compound, space group, case, theory, result
indium gallium zinc oxide InGaZnO4, "R3m, #160", +2% biaxial strain parallel to (0001), PBEsol, volume 12 Å³ per atom
rubidium cesium indium selenide RbCsIn2Se4, "P-6m2, #187", -, r2SCAN+D3(BJ)+SOC, volume 29 Å³ per atom
potassium iridium sulfide KIrS2, "R3m, #160", -, GW (G0W0@HSE06), theoretical smallest direct gap 2.601 eV
intermetallic NbVFe, "Imma, #74", -, MACE-MPA-0 (machine-learned potential), shear modulus (Hill average) 70.98 GPa; Young's modulus (Hill average) 187.7 GPa; Poisson's ratio (Hill average) 0.322; longitudinal speed of sound in a polycrystal 5.902 km/s; transverse speed of sound in a polycrystal 3.025 km/s; elastic Debye temperature 416.1 K
RbSrH2F, "P4/mmm, #123", -, r2SCAN-L, volume 21 Å³ per atom
aluminum niobium oxide AlNbO4, "F-43m, #216", -, DD-RSH-CAM, theoretical smallest direct gap 9.536 eV
calcium bismuth antimonide Ca2BiSb2, "Immm, #71", -, HSE06, energy of formation -0.8 eV per atom
intermetallic RuPtGa2, "P4/mmm, #123", -, PBEsol, bulk modulus 215 GPa